DFT results

[rev-vdW-DF2] gaseous C8H20GeN2O2 (SMILES CN(C)CC[O][Ge][O]CCN(C)C), from the crystal with space group P212121, 8 formula units per primitive cell: dipole moment = 0.04 D, average germanium–oxygen bond length = 1.904 Å
[r²SCAN] amorphous In-Ga-Zn oxide (In:Ga:Zn = 5:1:6), O atom (bonded to 4 In; 3.18 Å from the defect) at an O vacancy (charge 0; the missing O was bonded to 2 In and 2 Zn; nearest metals In at 1.4 Å, Zn at 2.2 Å, Zn at 2.6 Å, Zn at 2.6 Å and In at 2.7 Å) (remark: such values missed their lab check; a learned potential made the glass): ¹⁷O quadrupolar coupling constant C_Q = 3.89 MHz, ηQ = 0.69
[r²SCAN] tetragonal V2H in I41/amd, No. 141, at the r2SCAN equilibrium geometry: G/A (ballistic) across (001) = 0.822 ×10¹⁵ S/m², G/A (ballistic) across (100) = 1.06 ×10¹⁵ S/m², G/A (ballistic) across (110) = 1.02 ×10¹⁵ S/m², G/A (ballistic) across (101) = 0.955 ×10¹⁵ S/m², G/A (ballistic) across (111) = 0.986 ×10¹⁵ S/m²
[r²SCAN] a-GaZnO (Ga:Zn = 5:1), O vacancy (charge +1; the missing O was bonded to 2 Ga and 2 Zn; nearest metals Ga at 1.8 Å, Zn at 2.0 Å, Zn at 2.2 Å, Ga at 2.3 Å and Ga at 3.2 Å) (remark: not checked against measurements; a learned potential made the glass; this form is never the stable one in HSE06): square root of the second central moment of the full EPR spectrum due to In, Ga and H hyperfine interactions = 102.4 mT, RMS field spread σB of the whole In, Ga and H EPR hyperfine pattern about its center of gravity (largest single-nucleus contribution excluded) = 6.1 mT, fractional spin participation ratio in a supercell of approximately 170 atoms = 0.036
[ωB97M-V//ωB97X-D3(BJ)] gaseous Hf(SH)3, name: tris(sulfanyl)hafnium: S 3p weight in the excess-electron MO of the rearranged anion = 81 %, Hf 5d weight in the excess-electron MO of the rearranged anion = 16 %, √⟨r²⟩ for the orbital holding the added electron in the rearranged anion = 1.5 Å
[ωB97X-D3(BJ)] gaseous HfEtCl2, name: dichloro(ethyl)hafnium: distance from central Hf to ligand C = 2.190 Å, distance from central Hf to ligand Cl = 2.345 Å, smallest angle between Hf–C and Hf–Cl bonds at the same Hf atom = 113 °, ∠(C–Hf–Cl)_max = 116 °, θ(Cl–Hf–Cl) = 131 °
[r2SCAN+rVV10] CF2/Cl/Si0.5Ge0.5(100)-(2×1) with 1 ML Cl, i.e. one Cl per surface dimer atom, molecular adsorbate, areal density 0.82 nm⁻² (remark: not checked against measurements; one random arrangement of the alloy; at best metastable, as a reacted form is lower in r2SCAN+rVV10): binding energy to the surface (negative if bound) = -0.16 eV
[r²SCAN] a-InZnO (In:Zn = 1:2), O atom (bonded to 1 In and 2 Zn; to 2 In and 2 Zn without the defect; 2.56 Å from the defect) at an O vacancy holding two H (charge 0; as two H on metals; the missing O was bonded to 4 In; nearest metals In at 2.3 Å, In at 2.6 Å, In at 2.6 Å, In at 2.8 Å and Zn at 3.0 Å) (remark: not checked against measurements; a learned potential made the glass; with the core hole its sign may differ): initial-state chemical shift of the O 1s binding energy from its mean in the defect-free film = -0.40 eV, O 1s binding energy shift in the initial-state approximation, relative to the same atom without the defect = -0.43 eV
[PBEsol ΔSCF on r2SCAN+rVV10 geometries] (-111)-oriented monoclinic HfO2 after surface hydroxylation (2.3 × 10¹⁴ terminal and 2.3 × 10¹⁴ bridging OH groups/cm²), F atom (bonded to Xe) of intact adsorbed XeF2, 0.76 nm⁻² coverage (remark: its lab check passed, but had no case like this; at best metastable, as a reacted form is lower; less sure, as electrons probably drifted into a level that the hole pulls down): F 1s BE (vs. E_vac of the adsorbate-free surface, one-point calibration to experiment) = 690.16 eV
[HSE06 on r2SCAN geometries] amorphous phase of In-Ga-Zn-O with 1:3:6 cation stoichiometry, Zn atom (bonded to 3 O; to 4 O without the defect; 2.52 Å from the defect) at an O vacancy (charge 0; the missing O was bonded to 1 Ga and 3 Zn; nearest metals Ga at 1.6 Å, Zn at 1.6 Å, Zn at 1.9 Å, Zn at 2.5 Å and Zn at 3.3 Å) (remark: such values missed their lab check; a learned potential made the glass): ⁶⁷Zn quadrupolar coupling constant C_Q = 49.5 MHz
[r2SCAN+rVV10 on rescaled rev-vdW-DF2 geometries] Ti substituting for one Ru atom 0.8 Å beneath the stepped Ru(10-15) surface (remark: the same calculation in rev-vdW-DF2 missed its lab check on pure metals): substitutional formation energy E_form (Ti supplied by solid titanium, Ru removed to solid ruthenium) = -1.74 eV, segregation energy E_seg with respect to the same type of site at a depth of 3.9 Å (negative if this site is favoured) = -0.44 eV
[CCSD(T)//ωB97X-D3(BJ)] gas-phase negative ion formation via e⁻ + HfCl3(OH) → HfCl2(OH)⁻ + Cl (remark: not checked against measurements): thermochemical threshold at 0 K = 4.08 eV
[rev-vdW-DF2] CH3NHCH2CH2N(CH3)CH3 adspecies on the Si termination of CoSi2(111) (remark: this method missed its lab check): ΔE_ads (negative for stable adsorption) = -1.77 eV, formation energy taking CH4(g), NH3(g) and H2(g) as reference states = 3.22 eV
[PBEsol on rescaled r2SCAN geometries (VASP)] GaAs in F-43m, Ca on Ga's site at the antiphase boundary on (110), after sliding sideways from the ideal structure, charge -1, relative to its site in the bulk (remark: not checked against measurements; the reference site may not be converged): segregation energy at a site with 1 gallium and 3 arsenic neighbours, 0.9 Å from the fault centre = 0.764 eV, E_site at d = 3.0 Å from the fault center (next to 4 As) = -0.241 eV
[scalar-relativistic r2SCAN] two-atom system of uncharged Ti and Pt in free space, lowest-lying state found, measured from the free-atom dissociation limit (remark: not checked against measurements): pair interaction energy at an interatomic distance of 0.7 Å = 696.6 eV, pair interaction energy at an interatomic distance of 0.8 Å = 399.2 eV, pair interaction energy at an interatomic distance of 0.9 Å = 235.1 eV
[optB88-vdW//rev-vdW-DF2] the reaction HCOOH* → HCO* + OH* on Mo(110) (remark: not checked against measurements): surface reaction energy ΔE, each adsorbate in its own cell = -1.49 eV